formula, space group, case, functional, calculated lowest direct bandgap [eV]
Ba2ZnN2, I4/mmm, -, r2SCAN+rVV10, 0.631
rhombohedral K4CdP2, R-3m, on the lattice of K4ZnP2, PBE, 1.183
CdZnSnO4, Pmma, "+1.6% biaxial strain in the (001) plane, other dimensions held", PBE, 0.382
In2AlN3, P3m1, +2% biaxial strain in the (0001) plane, PBE, 0.347